First-principles data

Task: estimate the r²SCAN+rVV10 result for tetragonal BaO$_2$ (001) with a cubic CsPbF$_3$ (100) overlayer.
Answer: W$_{sep}$ 0.416 J/m^2, minimum atom–atom distance between film and substrate 2.72 angstrom and interface dipole Δ -1.02 eV